DFT results

the reaction CCCC* → 2 C2* on Mo(321) by RPBE//rev-vdW-DF2 (remark: not checked against measurements) => reaction energy (each species adsorbed separately) -1.10 eV
elementary step cyclo[CH(SiI)CHCHCHCH]_ads → cyclo[CH(Si)CHCHCHCH]_ads + I_ads at the Si-terminated NiSi2(111) surface by RPBE//rev-vdW-DF2 (remark: not checked against measurements) => reaction energy (each species adsorbed separately) -0.07 eV
(101) surface of α-cristobalite SiO2 with 4.9 Q³ silanols/nm², band of the antisymmetric C-H stretch of CH3 bonded to O (2 modes per cell) at the reacting site after the step O-H* + Hf(MeCp)2Me(OMe) → O-Hf(MeCp)2(OMe)* + CH4, 1.6 nm² per periodic cell by PBEsol (remark: the product may have lower forms) => mean length of the stretching bonds 1.105 Å
Au5Sn [R32], crystal structure from r2SCAN by r²SCAN+SOC + Boltzmann transport with a constant mean free path (remark: not checked against measurements) => transverse orbital magnetoresistance Δρ/ρ (averaged over three axes, with field times mean free path at 100 T nm) 2.1 %, transverse orbital magnetoresistance Δρ/ρ (averaged over three axes, with field times mean free path at 1000 T nm) 51 %, longitudinal orbital magnetoresistance Δρ/ρ (averaged over three axes, with field times mean free path at 100 T nm) 1.2 %, longitudinal orbital magnetoresistance Δρ/ρ (averaged over three axes, with field times mean free path at 1000 T nm) 32 %
Ti3AlC2 [P6_3/mmc], (10-10)-oriented single crystal, current direction [-12-10], completely diffuse boundary scattering at the surfaces by r²SCAN + a Boltzmann size-effect model (remark: not checked against measurements; its bulk resistivity comes from a calculation that missed its lab check) => square-wire resistivity at 295 K (5 nm wide) 36.2 μΩ cm, square-wire resistivity at 295 K (10 nm wide) 24.0 μΩ cm, square-wire resistivity at 295 K (20 nm wide) 17.8 μΩ cm
Al–Cl bond cleavage in Al(N(CH3)2)3Cl* to give Al(N(CH3)2)3* and Cl* on the Al-terminated (110) surface of Al3Ta by RPBE//rev-vdW-DF2 (remark: this method puts whole depositions too far uphill) => reaction energy (each species adsorbed separately) -0.52 eV
reaction Ir(MeCp)* → Ir(cyclo[C(CH2)CHCHCHCH])* + H* on Ir(111) by harmonic transition-state theory on r²SCAN+rVV10//rev-vdW-DF2 (remark: the same calculation in rev-vdW-DF2 missed its lab check on barriers; the barrier may be too low, as DFT didn't follow the whole path) => log10 of the forward rate constant in s⁻¹ (200 °C) 2.7, log10 of the forward rate constant in s⁻¹ (300 °C) 4.4, log10 of the forward rate constant in s⁻¹ (400 °C) 5.5, log10 of the backward rate constant in s⁻¹ (300 °C, per site at unit coverages) 4.4
amorphous In-Ga-Zn-O (In:Ga:Zn = 2:2:1), O atom (bonded to 2 In and 2 Zn at 1.98 to 2.18 Å), non-defective cell, melt-quench realization 8 by r²SCAN (remark: such values missed their lab check; a learned potential made the glass) => quadrupole coupling C_Q of ¹⁷O 3.11 MHz, field-gradient asymmetry η 0.18